Computed values

wurtzite beryllia in P6_3mc, hexagonal, oxygen vacancy defect (Vac_O), charge +2, atom: Be with 3 O at 1.54 to 1.55 Å, 2.1 Å from the defect; HSE06 ΔSCF on r2SCAN geometries (remark: such values missed their lab check, which had only other elements); Be 1s BE shift vs. pristine crystal 1.85 eV